Simulation summary

Compound	Symmetry	Case	Method	Remark	Result
hydroxylated m-ZrO₂(1̄11) with 4.5 bridging OH/nm²	-	reaction C3H9OSi* + H2 → C3H10OSi + H* at a full inhibitor layer of (dimethylamino)trimethylsilane (bound by SiMe3(NMe2) + H* → SiC3H9* + C2H7N; 3.0 per nm²), cell footprint 1.33 nm²	ωB97M-V//r²SCAN+rVV10	r2SCAN+rVV10 missed its lab check on layers' densities and losses	ΔE_rxn (separated reactants → adsorbed products) 0.98 eV; overall energy change of reaction from isolated reactants to isolated products 2.12 eV; product desorption energy 1.13 eV
Sn_Ga + H near the interface of amorphous Al₂O₃ on amorphous InGaZnO₄	-	at a depth of 6.9 Å in amorphous InGaZnO₄ from interface 1	DFT (r2SCAN)	one site in one model; includes a wider rearrangement of the stack; not checked against measurements	H binding energy with E_F at the valence band edge of a-InGaZnO₄ (free-atom reference, positive = bound) 5.04 eV; binding energy with respect to atomic H (positive = exothermic binding) at E_F = E_V + E_g/2 of amorphous InGaZnO₄ 4.28 eV; energy gain on capture of a free H atom (positive if bound), Fermi level at the a-InGaZnO₄ conduction band minimum 3.53 eV
NbAs	I41md	free-standing 1.77 nm thick (001) film, 12 atomic layers, unlike faces with the top one Nb-terminated, with 8.3 O atoms/nm² adsorbed in an ordered layer on the top face	DFT (r2SCAN)	-	Fermi-level DOS normalized per conductor atom 0.207 states/(eV atom)
gaseous AlI	-	name: aluminium monoiodide	PBE0-D3(BJ)//ωB97X-D3(BJ)	-	ionisation energy (vertical) 8.65 eV; IP_ad 8.63 eV
S at the Σ3 (112)[1-10] symmetric tilt grain boundary in fcc Rh	-	interstitial, 2.83 solute atoms per nm²	PBEsol + Landauer transport	the same calculation in r2SCAN missed its lab check on pure metals' clean boundaries; the functionals differ widely on the added resistance; may not be converged	change in specific resistance relative to the clean grain boundary -0.012 fΩ m²; resistance–area product (RA) 0.373 fΩ m²; mean probability of electron backscattering at the interface 46.2 %; Landauer conductance per unit area 1.237 ×10¹⁵ S/m²
amorphous mixed oxide of indium, gallium and zinc in the atomic proportions 2:1:1	-	O atom (bonded to 1 In, 1 Ga and 2 Zn; to 1 In, 1 Ga and 1 Zn without the defect; 2.70 Å from the defect) at an O vacancy holding two H (charge 0; as two H on metals; the missing O was bonded to 3 In and 1 Zn; nearest metals In at 2.0 Å, In at 2.2 Å, In at 2.3 Å, Zn at 3.1 Å and Ga at 3.6 Å)	DFT (r2SCAN)	not checked against measurements; a learned potential made the glass; with the core hole its sign may differ	initial-state chemical shift of the O 1s binding energy from its mean in the defect-free film 0.30 eV; O 1s binding energy shift without final-state effects, relative to the same atom in the absence of the defect 0.15 eV
amorphous InGaZnO4 (cooled at 270 K/ps)	-	O atom (bonded to 2 In and 2 Zn; 3.79 Å from the defect) at interstitial H (charge -1; as a hydroxyl; nearest metals Zn at 2.4 Å, Ga at 2.4 Å, Ga at 2.8 Å, Ga at 3.4 Å and Ga at 3.6 Å)	DFT (r2SCAN)	not checked against measurements; a learned potential made the glass; metals trap two of the electrons, and in HSE06 such forms are almost never as stable as charge +1; includes a lasting rearrangement of the glass; without the cell's charged background, about 0.2 eV higher per unit of positive charge; with the core hole its sign may differ	initial-state chemical shift of the O 1s binding energy from its mean in the defect-free film -0.01 eV; O 1s binding energy shift without final-state effects, relative to the same atom in the absence of the defect 0.20 eV
monoclinic hafnia	P2₁/c	bromine replacing oxygen (BrO), O sublattice position coordinated by 3 Hf atoms, mean separation 2.08 Å, total spin magnetization 1 μB (charge state +2), 0 μB (charge state +1)	DFT (r2SCAN)	it has rearranged away from the named sites; one charge is never the lowest (negative U); from an extrapolated curve; such values missed their lab check	E(q = +2, R_eq of q = +1) − E(q = +2, R_eq of q = +2) 0.85 eV; HR factor, q = +2, starting at the q = +1 geometry 33
amorphous Ga-Zn mixed oxide with a molar Ga-to-Zn ratio of 1:5	-	Zn atom (bonded to 3 O; 2.77 Å from the defect) at interstitial H (charge +1; as a hydroxyl; nearest metals Zn at 2.4 Å, Zn at 2.4 Å, Zn at 2.6 Å, Zn at 2.8 Å and Zn at 2.8 Å)	DFT (r2SCAN)	such values missed their lab check; a learned potential made the glass; includes a lasting rearrangement of the glass	⁶⁷Zn quadrupolar coupling constant C_Q 55.2 MHz; EFG asymmetry parameter η 0.32
amorphous mixed oxide of indium, gallium and zinc in the atomic proportions 1:3:2	-	O atom (bonded to 3 Ga; 2.95 Å from the defect) at an O vacancy (charge 0; the missing O was bonded to 1 Ga and 3 Zn; nearest metals Zn at 1.4 Å, Ga at 1.6 Å, Zn at 2.0 Å, Zn at 2.0 Å and Ga at 3.1 Å)	HSE06 on r²SCAN geometries	such values missed their lab check; a learned potential made the glass	¹⁷O quadrupolar coupling constant C_Q 4.64 MHz
reaction Ru(Me-amd)2(CO)2* → Ru(Me-amd)(CO)2* + Me-amd* on Ru(0001)	-	Me-amd: N,N'-dimethylacetamidinate	rev-vdW-DF2	DFT didn't follow the whole path	ruthenium-nitrogen distance in the activated complex (bond being broken) 2.13 Å; transition-state imaginary-mode wavenumber with immobile slab atoms, sign dropped 93 cm-1; net adsorbate charge at the transition state from Bader analysis -0.95 e; ΔZPE‡ (forward) -0.05 eV
free pair of neutral nitrogen and niobium atoms	-	lowest-energy electronic solution found, classical scattering integral over the repulsive part of the pair potential, N impact on Nb at rest, energy as E_lab	scalar-relativistic r²SCAN	not checked against measurements	S_n(E = 115 eV) 64.4 eV Å²; S_n(E = 345 eV) 120 eV Å²; S_n(E = 1151 eV) 193 eV Å²; S_n(E = 3452 eV) 256 eV Å²
an O vacancy near the interface of amorphous HfO2 on amorphous InGaZn4O7	-	2.0 Å into the amorphous InGaZn4O7 from interface 2, at a site bonded to 1 Ga + 1 In + 2 Zn	hybrid DFT (HSE06)	one site in one model; one charge is only metastable; the glass itself may hold the carrier; the defect moves or rebonds away from this site; includes a wider rearrangement of the stack; a lower structure may be missing; this method missed its lab check	thermodynamic transition level ε(+2/0) relative to the valence band maximum of amorphous InGaZn₄O₇ 2.81 eV; energy from the +2/0 transition level up to the amorphous InGaZn₄O₇ CBM -0.34 eV; thermodynamic transition level ε(+2/0) relative to the valence band maximum of amorphous HfO₂ 2.83 eV; energy from the +2/0 transition level up to the amorphous HfO₂ CBM 2.72 eV
amorphous Ga-Zn mixed oxide with a molar Ga-to-Zn ratio of 1:1	-	O atom (bonded to 1 Ga and 3 Zn; 2.88 Å from the defect) at an O vacancy (charge +2; the missing O was bonded to 1 Ga and 3 Zn; nearest metals Ga at 2.5 Å, Zn at 2.6 Å, Zn at 2.7 Å, Zn at 2.8 Å and Ga at 3.6 Å)	HSE06 on r²SCAN geometries	such values missed their lab check; a learned potential made the glass; includes a lasting rearrangement of the glass	¹⁷O quadrupolar coupling constant C_Q -1.54 MHz
amorphous Ga-Zn mixed oxide with a molar Ga-to-Zn ratio of 1:2	-	Ga atom (bonded to 5 O at 1.81 to 2.15 Å), quenched structure 2, no defects	HSE06 on r²SCAN geometries	such values missed their lab check; a learned potential made the glass; the sign means little, as η is near 1	quadrupole interaction constant C_Q of the ⁷¹Ga nucleus 28.8 MHz
koutekite (Cu₅As₂)	-	relaxed using the r2SCAN functional, c the shortest axis and b the longest	hybrid DFT (HSE06)	-	average Fermi velocity 7.77 ×10⁵ m/s
MoO_ads on molybdenum (110)	-	-	r²SCAN+rVV10//rev-vdW-DF2	the same calculation in rev-vdW-DF2 missed its lab check	formation energy relative to Mo(s), H₂O(g) and H₂(g) -0.28 eV
amorphous In-Ga-Zn oxide (In:Ga:Zn = 10:1:1)	-	O atom (bonded to 3 In and 1 Zn; 3.12 Å from the defect) at an O vacancy (charge 0; the missing O was bonded to 3 In; nearest metals In at 2.0 Å, In at 2.1 Å, In at 2.3 Å, In at 2.9 Å and Zn at 3.2 Å)	LAK on r²SCAN geometries	such values missed their lab check; a learned potential made the glass; it may ionize in a larger cell	¹⁷O quadrupolar coupling constant C_Q -1.90 MHz
CH₃N(C)CH₂CH₂NCH₃ on the mixed aluminum/nickel-terminated NiAl (110) surface	-	-	rev-vdW-DF2	this method missed its lab check	formation energy w.r.t. CH₄(g) + NH₃(g) + H₂(g) 5.56 eV
Na_Ta substitutional defect in amorphous Ta₂N	-	unweighted average over sites	PBEsol on r²SCAN geometries	not checked against measurements; a learned potential made the glass; only 1 site gave a value; sites were chosen for an easy hop of the host's atom	E_bind to an adjacent Ta vacancy (> 0 for attraction) 1.77 eV
β-Si3N4(0001) with 6.0 OH and 6.0 NH per nm²	-	reaction O-H* + HfCl4 → O-HfCl3* + HCl, 1.50 nm² cell	rev-vdW-DF2//r²SCAN+rVV10	r2SCAN+rVV10 missed its lab check on barriers; a lower path may exist; the slab has a lower form	transition-state level, with the zero of energy at the separated reactants 0.30 eV
CH₃O* → CH₃* + O* on Si/Ti-terminated Ti₅Si₃(0001)	-	-	optB88-vdW//rev-vdW-DF2	not checked against measurements; the program warned about an electronic state; an adsorbed atom has sunk below the surface	reaction energy with each species adsorbed separately -2.78 eV
clean RuAl(110) slab	-	surface Ru atom (bonded to H, 6 Al and 4 Ru; level with the adsorbate-free surface's top heavy atom; one of 2 alike) beside reacted Pt(MeCp)Me3 (split into C8H12Pt (on Al and Ru), CH3 (on Al and Ru) and H (on Ru)), coverage = 1.00/nm2	r²SCAN on r²SCAN+rVV10 geometries	other products may be lower	ground-state QTAIM charge of Ru -1.64 e; Ru Bader charge (core-hole state, incl. hole charge) -1.51 e; initial-state ΔBE(Ru 3d5/2) range across like atoms (max − min) 0.07 eV
NbVP	Pnma	relaxed using the r2SCAN functional, b the shortest axis and c the longest	r²SCAN with spin–orbit coupling + Boltzmann transport with a constant mean free path	the same calculation in r2SCAN missed its lab check	apparent carrier concentration from the magnitude of the mean Hall coefficient at 295 K 3.80 ×10²² cm⁻³; Hall mobility μ_H at 295 K per nanometer of mean free path 1.40 cm²/Vs